Simulation summary

Within RPBE, sigma-5 (310)[001] symmetric tilt grain boundary in fcc Cu with Fe impurity (one solute atom per 0.81 nm²) (remark: the same calculation in r2SCAN missed its lab check) is found to have a minimum segregation energy over all sites, relative to a substitutional site in bulk Cu (negative if bound) of -0.11 eV.